compound & system & theory & remark & result \\
\hline
amorphous In-Zn oxide (In:Zn = 2:1) & In atom (bonded to 6 O; to 5 O without the defect; 2.85 Å from the defect) at interstitial H (charge +1; as a hydroxyl; nearest metals In at 2.6 Å, In at 2.6 Å, In at 2.9 Å, In at 3.4 Å and In at 3.5 Å) & HSE06 on r2SCAN geometries & such values missed their lab check, which had only other elements; a learned potential made the glass & quadrupole coupling constant C_Q of ¹¹⁵In -279 MHz \\
amorphous InZnO_x (In/Zn = 5/1) & In atom (bonded to 6 O; 3.32 Å from the defect) at interstitial H (charge +1; as a hydroxyl; nearest metals In at 2.6 Å, In at 2.6 Å, In at 2.6 Å, In at 2.8 Å and Zn at 2.8 Å) & DFT (r2SCAN) & such values missed their lab check, which had only other elements; a learned potential made the glass; includes a lasting rearrangement of the glass & quadrupole coupling constant C_Q of ¹¹⁵In -111 MHz; electric field gradient asymmetry parameter 0.52 \\